Compound & Symmetry & Theory & Formation energy [eV/atom] \\
\hline
AuMn$_{2}$O$_{4}$V & Pmmm & DFT (LDA) & -1.22 \\